Computed values

crystal	case	theory	remark	result
amorphous HfO2 with 6.7 OH per nm²	reaction O-H* + MoO2Cl2 → O-MoO2Cl* + HCl at a full inhibitor layer of trimethoxy(propyl)silane (bound by Si(nPr)(OMe)3 + H* → SiC5H13O2* + CH4O; 2.5 per nm²), less one molecule per cell,, 1.19 nm² cell	optB88-vdW//r2SCAN+rVV10	not checked against measurements; an unconfirmed saddle; one patch of a glass that a learned potential made	TS energy relative to separated reactants -0.80 eV; surface reaction barrier starting from the adsorbed state 0.76 eV; E<sub>TS</sub>(inhibited) − E<sub>TS</sub>(uninhibited), each at its best site 0.17 eV
antipolar orthorhombic (Pbca) HfO2 with Si on 6.25% of the cation sites	clamped to the polar phase's (001) plane at +2% biaxial strain, in its own lowest orientation, one quasi-random Hf30Si2O64 cell	r2SCAN+rVV10	-	cell volume divided by the number of cation sites 33.52 Å3; in-plane film stress, averaged over the two in-plane directions (tensile > 0) 7.4 GPa